Calculated properties

HSE06 on r²SCAN geometries gives silicon (space group Fd-3m) with a substitutional nitrogen concentration of 1.5×10²¹ atoms/cm³ (3.12 at.%) (ordered neutral dopants, r2SCAN lattice parameters of the pristine host, site symmetry 3m, spin-orbit coupling neglected) (remark: not checked against measurements; another form is close in energy, and other methods may prefer it) a shift due to doping of the lowest-energy majority-spin level arising from the splitting of the valence band maximum (VBM) of -0.129 eV, a majority-spin spectral weight of the lowest VBM sublevel of 56 %, a doping-induced energy shift of the second-lowest VBM sublevel, majority spin of 0.185 eV and a 2nd-lowest E_v sublevel spectral weight (majority spin) of 25 %.

HSE06 on r²SCAN geometries gives 4H-SiC (P63mc) with Sn on 2.08% of the C sites (1.0×10²¹ cm⁻³) (periodic array of neutral dopants, site beside 4 Si (hexagonal), at the undoped r2SCAN lattice, site symmetry 3m, no spin-orbit coupling) (remark: not checked against measurements; another form is close in energy, and other methods may prefer it; the valence band edge is ill-defined) a change in energy with doping of the lowest level arising from valence band edge splitting of -0.238 eV, a spectral weight of the lowest sublevel of the split valence band edge of 69 %, a doping-induced shift of the second-lowest VBM-derived level of 0.815 eV and a spectral weight of the second-lowest VBM-derived level of 26 %.

r²SCAN gives 3C-SiC (F-43m) with Sb on 1.56% of the C sites (7.6×10²⁰ cm⁻³) (periodic array of neutral dopants, at the undoped r2SCAN lattice, no spin-orbit coupling) (remark: not checked against measurements; the valence band edge is ill-defined) a change in energy with doping of the lowest level arising from valence band edge splitting of -0.188 eV, a spectral weight of the lowest sublevel of the split valence band edge of 57 %, a doping-induced shift of the second-lowest VBM-derived level of 0.333 eV and a spectral weight of the second-lowest VBM-derived level of 40 %.

TASK on r²SCAN geometries gives 4H-SiC (P63mc) doped with gallium to 3.0×10²¹ cm⁻³ (6.25% of the silicon sites) (periodic supercell, dopant charge state q = 0, h site next to 4 C, undoped r2SCAN cell parameters, site point group 3m, SOC not included) (remark: not checked against measurements; another form is close in energy, and other methods may prefer it; its carriers are neither clearly free nor bound; the valence band edge is ill-defined) a change in energy with doping of the lowest level arising from valence band edge splitting of -0.356 eV, a spectral weight of the lowest sublevel of the split valence band edge of 32 %, a doping-induced shift of the second-lowest VBM-derived level of 0.354 eV and a spectral weight of the second-lowest VBM-derived level of 64 %.

r²SCAN predicts that 3C-SiC (F-43m) with B on 6.25% of the C sites (3.0×10²¹ cm⁻³) (periodic array of neutral dopants, at the undoped r2SCAN lattice, no spin-orbit coupling) (remark: not checked against measurements) has a change in energy with doping of the lowest level arising from valence band edge splitting of -0.629 eV, a spectral weight of the lowest sublevel of the split valence band edge of 24 %, a doping-induced shift of the second-lowest VBM-derived level of 0.455 eV and a spectral weight of the second-lowest VBM-derived level of 75 %.

TASK on r²SCAN geometries gives silicon (space group Fd-3m) with a substitutional thallium concentration of 1.5×10²¹ atoms/cm³ (3.12 at.%) (neutral dopants in a periodic supercell, undoped r2SCAN lattice parameters, without SOC) (remark: not checked against measurements) a change in energy with doping of the lowest level arising from valence band edge splitting of -0.912 eV, a spectral weight of the lowest sublevel of the split valence band edge of 17 %, a doping-induced shift of the second-lowest VBM-derived level of 0.382 eV and a spectral weight of the second-lowest VBM-derived level of 79 %.

HSE06 on r²SCAN geometries gives 4H-SiC (P63mc) doped with antimony to 1.0×10²¹ cm⁻³ (2.08% of the carbon sites) (periodic supercell, dopant charge state q = 0, h site next to 4 Si, undoped r2SCAN cell parameters, site point group 3m, SOC not included) (remark: not checked against measurements; another form is close in energy, and other methods may prefer it) a change in energy with doping of the lowest level arising from valence band edge splitting of -0.360 eV, a spectral weight of the lowest sublevel of the split valence band edge of 31 %, a doping-induced shift of the second-lowest VBM-derived level of 0.251 eV and a spectral weight of the second-lowest VBM-derived level of 63 %.

LAK on r²SCAN geometries gives SiGe (space group F-43m) doped with 7.3×10²⁰ cm⁻³ In occupying 3.12% of the Ge sublattice (ordered alloy, periodically repeated neutral dopants, lattice constants fixed at the undoped r2SCAN values, no SOC) (remark: not checked against measurements) a change in energy with doping of the lowest level arising from valence band edge splitting of -0.784 eV, a spectral weight of the lowest sublevel of the split valence band edge of 9 %, a doping-induced shift of the second-lowest VBM-derived level of 0.171 eV and a spectral weight of the second-lowest VBM-derived level of 89 %.

HSE06 on r²SCAN geometries predicts that 4H-SiC (P63mc) doped with germanium to 1.3×10²¹ cm⁻³ (2.78% of the carbon sites) (neutral dopant in a periodic supercell, quasi-cubic site with 4 Si neighbors, undoped r2SCAN lattice parameters, 3m site symmetry, without SOC) (remark: not checked against measurements; another form is close in energy, and other methods may prefer it; the valence band edge is ill-defined) has a change in energy with doping of the lowest level arising from valence band edge splitting of -0.245 eV, a spectral weight of the lowest sublevel of the split valence band edge of 64 %, a doping-induced shift of the second-lowest VBM-derived level of 0.716 eV and a spectral weight of the second-lowest VBM-derived level of 32 %.

HSE06 on r²SCAN geometries predicts that R3m-phase InGaZnO4 doped on the Zn site at Ca/(Ca + Zn) = 25 at.% (3.1×10²¹ Ca atoms/cm³) (Ga/Zn layer-ordered crystal, periodic neutral dopants, pristine r2SCAN cell, no SOC) (remark: not checked against measurements) has a change in energy with doping of the lowest level arising from valence band edge splitting of -0.487 eV, a spectral weight of the lowest sublevel of the split valence band edge of 12 %, a doping-induced shift of the second-lowest VBM-derived level of -0.233 eV and a spectral weight of the second-lowest VBM-derived level of 68 %.

LAK on r²SCAN geometries predicts that monoclinic β-Ga2O3 (C2/m) with 2.78% of the O atoms replaced by H (1.6×10²¹ cm⁻³) (charge-neutral periodic doping, site bonded to 3 gallium atoms (1 tetrahedral), cell fixed to the undoped r2SCAN lattice, dopant site symmetry m, no spin-orbit interaction) (remark: not checked against measurements; another form is close in energy, and other methods may prefer it) has a change in energy with doping of the lowest level arising from valence band edge splitting of -0.074 eV, a spectral weight of the lowest sublevel of the split valence band edge of 27 %, a doping-induced shift of the second-lowest VBM-derived level of -0.027 eV and a spectral weight of the second-lowest VBM-derived level of 58 %.

LAK on r²SCAN geometries gives InP (space group F-43m) doped with 6.1×10²⁰ cm⁻³ C occupying 3.12% of the In sublattice (periodic array of neutral dopants, at the undoped r2SCAN+rVV10 lattice, site symmetry 3m, no spin-orbit coupling) (remark: not checked against measurements; another form is close in energy, and other methods may prefer it) a shift due to doping of the lowest-energy majority-spin level arising from the splitting of the valence band maximum (VBM) of -0.026 eV, a majority-spin spectral weight of the lowest VBM sublevel of 70 %, a doping-induced energy shift of the second-lowest VBM sublevel, majority spin of 0.431 eV and a 2nd-lowest E_v sublevel spectral weight (majority spin) of 17 %.

TASK on r²SCAN geometries gives gallium-doped 3C-SiC (F-43m) with [Ga_C] = 4.5×10²⁰ cm⁻³ (0.926% of that sublattice) (neutral dopants in a periodic supercell, undoped r2SCAN lattice parameters, without SOC) (remark: not checked against measurements) a shift due to doping of the lowest-energy majority-spin level arising from the splitting of the valence band maximum (VBM) of -0.079 eV, a majority-spin spectral weight of the lowest VBM sublevel of 85 %, a doping-induced energy shift of the second-lowest VBM sublevel, majority spin of 0.860 eV and a 2nd-lowest E_v sublevel spectral weight (majority spin) of 12 %.

HSE06 on r²SCAN geometries gives the 3C polytype of SiC (F-43m) with tellurium substituting for 6.25% of the carbon at a dopant density of 3.0×10²¹ cm⁻³ (neutral dopants in a periodic supercell, undoped r2SCAN lattice parameters, without SOC) (remark: not checked against measurements) a change in energy with doping of the lowest level arising from valence band edge splitting of -0.974 eV, a spectral weight of the lowest sublevel of the split valence band edge of 20 %, a doping-induced shift of the second-lowest VBM-derived level of 0.191 eV and a spectral weight of the second-lowest VBM-derived level of 76 %.

HSE06 on r²SCAN geometries predicts that Ia-3 In2O3 containing 1.9×10²¹ Tl atoms/cm³ in place of 6.25% of the In atoms (neutral impurity under periodic boundary conditions, site surrounded by 6 O, site-symmetry group 2, cell held at the undoped r2SCAN lattice, without spin-orbit coupling) (remark: not checked against measurements; another form is close in energy, and other methods may prefer it) has a change in energy with doping of the lowest level arising from valence band edge splitting of -0.008 eV, a spectral weight of the lowest sublevel of the split valence band edge of 74 %, a doping-induced shift of the second-lowest VBM-derived level of 0.101 eV and a spectral weight of the second-lowest VBM-derived level of 22 %.

LAK on r²SCAN+rVV10 geometries predicts that hexagonal 2H-MoSe2 (P63/mmc) with Se sites 2.08% occupied by P (6.7×10²⁰ dopants/cm³) (bulk layered compound, periodic impurities in the neutral charge state, lattice vectors from r2SCAN+rVV10 before doping, SOC off) (remark: not checked against measurements) has a change in energy with doping of the lowest level arising from valence band edge splitting of -0.498 eV, a spectral weight of the lowest sublevel of the split valence band edge of 12 %, a doping-induced shift of the second-lowest VBM-derived level of 0.127 eV and a spectral weight of the second-lowest VBM-derived level of 87 %.

HSE06 on r²SCAN+rVV10 geometries gives nitrogen-doped 2H-MoS2 (P63/mmc) at a doping concentration of 2.3×10²¹ cm⁻³ (6.25% of S sites) (bulk layered compound, periodic impurities in the neutral charge state, lattice vectors from r2SCAN+rVV10 before doping, SOC off) (remark: not checked against measurements; its carriers are neither clearly free nor bound; the valence band edge is ill-defined) a change in energy with doping of the lowest level arising from valence band edge splitting of -0.468 eV, a spectral weight of the lowest sublevel of the split valence band edge of 50 %, a doping-induced shift of the second-lowest VBM-derived level of 1.109 eV and a spectral weight of the second-lowest VBM-derived level of 41 %.

r²SCAN gives monoclinic β-Ga2O3 (C2/m) with 4.17% of the Ga atoms replaced by Sb (1.6×10²¹ cm⁻³) (ordered array of neutral impurities, 6 nearest-neighbor O, pure host's r2SCAN lattice, local symmetry C_s, spin-orbit coupling neglected) (remark: not checked against measurements; another form is close in energy, and other methods may prefer it) a change in energy with doping of the lowest level arising from valence band edge splitting of -0.068 eV, a spectral weight of the lowest sublevel of the split valence band edge of 11 %, a doping-induced shift of the second-lowest VBM-derived level of -0.020 eV and a spectral weight of the second-lowest VBM-derived level of 81 %.

LAK on r²SCAN+rVV10 geometries gives 2H-MoS2 (P63/mmc) with Ta on 12.5% of the Mo sites (2.3×10²¹ cm⁻³) (bulk layered crystal, periodic array of neutral dopants, at the undoped r2SCAN+rVV10 lattice, no spin-orbit coupling) (remark: not checked against measurements) a change in energy with doping of the lowest level arising from valence band edge splitting of -0.823 eV, a spectral weight of the lowest sublevel of the split valence band edge of 8 %, a doping-induced shift of the second-lowest VBM-derived level of 0.244 eV and a spectral weight of the second-lowest VBM-derived level of 90 %.

HSE06 on r²SCAN geometries gives InGaZnO4 (R3m) with Sc on 25% of the Zn sites (3.1×10²¹ cm⁻³) (crystal with Ga and Zn in separate layers, periodic array of neutral dopants, at the undoped r2SCAN lattice, no spin-orbit coupling) (remark: not checked against measurements; the valence band edge is ill-defined) a change in energy with doping of the lowest level arising from valence band edge splitting of -0.898 eV, a spectral weight of the lowest sublevel of the split valence band edge of 26 %, a doping-induced shift of the second-lowest VBM-derived level of -0.715 eV, a spectral weight of the second-lowest VBM-derived level of 13 %, a shift on doping of the third-lowest level into which the valence band edge splits of -0.347 eV and a spectral weight of the third-lowest level into which the valence band edge splits of 29 %.

HSE06 on r²SCAN geometries gives Si3Ge (P-4m2) with N on 12.5% of the Ge sites (1.5×10²¹ cm⁻³) (ordered alloy, periodic array of neutral dopants, at the undoped r2SCAN lattice, site symmetry m, no spin-orbit coupling) (remark: not checked against measurements; another form is close in energy, and other methods may prefer it) a doping-induced valence-band-edge shift ΔE_v for the lowest split component (minority spin) of -0.140 eV, a minority-spin spectral weight of the lowest level of the split valence band edge of 47 %, a doping-induced valence-band-edge shift ΔE_v for the second-lowest split component (minority spin) of -0.035 eV and a minority-spin spectral weight carried by the second-lowest level arising from the splitting of the valence band maximum (VBM) of 32 %.

HSE06 on r²SCAN geometries predicts that GaN:Zn (P63mc, [Zn] = 2.7×10²¹ cm⁻³, 6.25% of Ga sites) (neutral dopants in a periodic supercell, undoped r2SCAN lattice parameters, without SOC) (remark: not checked against measurements; its carriers are neither clearly free nor bound; the valence band edge is ill-defined) has a doping-induced valence-band-edge shift ΔE_v for the lowest split component (minority spin) of -0.195 eV, a minority-spin spectral weight of the lowest level of the split valence band edge of 41 %, a doping-induced valence-band-edge shift ΔE_v for the second-lowest split component (minority spin) of 0.696 eV and a minority-spin spectral weight carried by the second-lowest level arising from the splitting of the valence band maximum (VBM) of 55 %.

LAK on r²SCAN+rVV10 geometries predicts that 2H-WSe2 (P63/mmc) with N on 2.08% of the Se sites (6.7×10²⁰ cm⁻³) (bulk layered crystal, periodic array of neutral dopants, at the undoped r2SCAN+rVV10 lattice, no spin-orbit coupling) (remark: not checked against measurements; its carriers are neither clearly free nor bound; the valence band edge is ill-defined) has a doping-induced valence-band-edge shift ΔE_v for the lowest split component (minority spin) of -0.491 eV, a minority-spin spectral weight of the lowest level of the split valence band edge of 25 %, a doping-induced valence-band-edge shift ΔE_v for the second-lowest split component (minority spin) of 0.278 eV and a minority-spin spectral weight carried by the second-lowest level arising from the splitting of the valence band maximum (VBM) of 70 %.

LAK on r²SCAN geometries predicts that In2O3 in the Ia-3 structure with 3.12% substitution of In by La (9.5×10²⁰ cm⁻³) (neutral impurity under periodic boundary conditions, site surrounded by 6 O, site-symmetry group 2, cell held at the undoped r2SCAN lattice, without spin-orbit coupling) (remark: not checked against measurements; another form is close in energy, and other methods may prefer it) has a change in energy with doping of the lowest level arising from valence band edge splitting of -0.075 eV, a spectral weight of the lowest sublevel of the split valence band edge of 14 %, a doping-induced shift of the second-lowest VBM-derived level of -0.006 eV and a spectral weight of the second-lowest VBM-derived level of 80 %.